Calculated properties

B-Ta2O5, S at the O position (S_O), 4e Wyckoff site, 2 Ta neighbours, mean distance 1.91 Å by r²SCAN -> r_min(S–O), charge state q = +6 1.54 Å, sulfur displacement from the lattice site in the +6 charge state 2.02 Å, r_min(S–Ta), charge state q = 0 2.32 Å, sulfur displacement from the lattice site in the 0 charge state 0.54 Å
WO3 in P21/c, S at the O position (S_O), 4e Wyckoff site, 2 W neighbours, mean distance 1.97 Å by DD-RSH-CAM (remark: this charge state isn't settled) -> r_min(S–O), charge state q = +6 1.53 Å, sulfur displacement from the lattice site in the +6 charge state 1.97 Å, r_min(S–W), charge state q = 0 2.15 Å, sulfur displacement from the lattice site in the 0 charge state 0.71 Å
tetragonal perovskite BaTiO3, S at the O position (S_O), substitutional site 1b, coordination number 2 with Ti ligands, mean bond length at the site 2.05 Å by DD-RSH-CAM (remark: the perfect host is probably unstable at 0 K; this charge state isn't settled) -> r_min(S–O), charge state q = +4 1.56 Å, sulfur displacement from the lattice site in the +4 charge state 0.11 Å, r_min(S–O), charge state q = +2 1.66 Å, sulfur displacement from the lattice site in the +2 charge state 0.16 Å, r_min(S–Ti), charge state q = 0 2.29 Å, sulfur displacement from the lattice site in the 0 charge state 0.10 Å
ordered Hf0.5Zr0.5O2 in P-1, S at the O position (S_O), ordered alloy, Wyckoff 2i, site environment 1 Hf + 2 Zr + 1 O, d_avg = 2.20 Å by HSE (remark: this charge state isn't settled) -> r_min(S–O), charge state q = +6 1.51 Å, sulfur displacement from the lattice site in the +6 charge state 1.34 Å, r_min(S–O), charge state q = +4 1.62 Å, sulfur displacement from the lattice site in the +4 charge state 1.94 Å, r_min(S–O), charge state q = +2 1.69 Å, sulfur displacement from the lattice site in the +2 charge state 1.40 Å
rhombohedral YOF in R-3m, S on F's site by HSE -> r_min(S–O), charge state q = +5 1.54 Å, sulfur displacement from the lattice site in the +5 charge state 2.25 Å, r_min(S–O), charge state q = +1 1.72 Å, sulfur displacement from the lattice site in the +1 charge state 0.67 Å
ZrO2 in P42/nmc, S on O's site by DD-RSH-CAM -> r_min(S–O), charge state q = +6 1.52 Å, sulfur displacement from the lattice site in the +6 charge state 1.94 Å, r_min(S–O), charge state q = +2 1.64 Å, sulfur displacement from the lattice site in the +2 charge state 0.08 Å, r_min(S–Zr), charge state q = 0 2.41 Å, sulfur displacement from the lattice site in the 0 charge state 0.01 Å
cubic Dy2O3, S at the O position (S_O) by r²SCAN -> r_min(S–O), charge state q = +6 1.53 Å, sulfur displacement from the lattice site in the +6 charge state 2.40 Å, r_min(S–O), charge state q = +4 1.63 Å, sulfur displacement from the lattice site in the +4 charge state 2.20 Å, r_min(S–O), charge state q = +2 1.72 Å, sulfur displacement from the lattice site in the +2 charge state 1.33 Å
cubic Y2O3 in Ia-3, S on O's site by r²SCAN -> r_min(S–O), charge state q = +6 1.53 Å, sulfur displacement from the lattice site in the +6 charge state 2.40 Å, r_min(S–O), charge state q = +4 1.63 Å, sulfur displacement from the lattice site in the +4 charge state 2.19 Å, r_min(S–O), charge state q = +2 1.72 Å, sulfur displacement from the lattice site in the +2 charge state 1.25 Å
cubic Sc2O3 in Ia-3, S at the O position (S_O) by HSE -> r_min(S–O), charge state q = +6 1.50 Å, sulfur displacement from the lattice site in the +6 charge state 1.79 Å, r_min(S–O), charge state q = +4 1.60 Å, sulfur displacement from the lattice site in the +4 charge state 1.85 Å, r_min(S–O), charge state q = +2 1.68 Å, sulfur displacement from the lattice site in the +2 charge state 0.79 Å